Calculated properties

Crystal & Symmetry & Theory & Result \\
\hline
In3TlAl2Sb6 & Pmm2 & PET-MAD-S 1.6 (machine-learned potential) & Hill shear modulus 21.00 GPa; Hill-averaged Young's modulus 54.38 GPa; ν_VRH 0.295; polycrystalline longitudinal sound velocity 3.614 km s⁻¹; transverse acoustic velocity vT in polycrystalline form 1.950 km s⁻¹; Debye temperature (elastic) 201.2 K \\
SnGeO4 & Cmmm & PBEsol & Hill shear modulus 105.2 GPa; Hill-averaged Young's modulus 270.5 GPa; ν_VRH 0.286; polycrystalline longitudinal sound velocity 7.320 km s⁻¹; transverse acoustic velocity vT in polycrystalline form 4.008 km s⁻¹ \\
Cr-Ru-Fe-Al compound CrRuFeAl & F-43m, No. 216 & MACE-MPA-0 (machine-learned potential) & Hill shear modulus 83.04 GPa; Hill-averaged Young's modulus 216.5 GPa; elastic modulus C11 257.4 GPa; elastic modulus C12 147.1 GPa; elastic modulus C44 109.3 GPa; ν_VRH 0.304 \\
CoNi5 & C2/m & PET-OMat-S (machine-learned potential) & Hill shear modulus 98.05 GPa; Hill-averaged Young's modulus 252.3 GPa; ν_VRH 0.286; polycrystalline longitudinal sound velocity 6.015 km s⁻¹; transverse acoustic velocity vT in polycrystalline form 3.291 km s⁻¹; Debye temperature (elastic) 494.7 K \\